Computed values

Crystal & Case & Functional & Remark & Stable charge across the gap of amorphous InGaZnO4 [e] \\
\hline
V_O + F near the interface of a-Al$_{2}$O$_{3}$ on a-InGaZnO$_{4}$ & 0.7 Å into the amorphous InGaZnO4 from interface 2 & HSE06 & one site in one model; shallow levels aren't counted & 1 \\
Sn on Ga's site near the interface of amorphous SiO2 on amorphous InGaZnO4 (model 2) & 3.9 Å into the amorphous InGaZnO4 from interface 1 & r²SCAN & one site in one model; shallow levels aren't counted & 1 \\